Simulation summary

| formula | symmetry | theory | lowest optical phonon at the zone centre (negative if imaginary) [cm⁻¹] |
|---|---|---|---|
| Hf4MoGe3 | I4/mcm, No. 140 | PET-OMAD-S (machine-learned potential) | 60.37 |
| Ti3Pd4In2 | P-3m1, No. 164 | MACE-MPA-0 (machine-learned potential) | 60.12 |
| Nb2Ru6B | Fm-3m, No. 225 | DFT-PBEsol | 122.5 |
| Ti2WCu4Al | P21/m | DFT-PBEsol | 79.35 |
| FePtCu | Imm2, No. 44 | MACE-MPA-0 (machine-learned potential) | 122.8 |
| Ag2CdP2S6 | C2/c | MACE-MPA-0+D3(BJ) (machine-learned potential) | 21.49 |
| Co4Pd | P-3m1, No. 164 | DFT (r2SCAN) | 37.65 |
| Nb2RuSi2 | P4/mbm, No. 127 | DFT-PBEsol | 135.2 |
| SnBiSbTe4 | P2/m, No. 10 | rVV10 | 30.20 |
| Y2Cu2O5 | C2/m, No. 12 | MACE-MPA-0 (machine-learned potential) | 82.32 |
| Sc4HfRu | P4/mmm, No. 123 | DFT-PBEsol | 58.48 |
| YAgSSe | P2_1, No. 4 | DFT-PBEsol | 44.32 |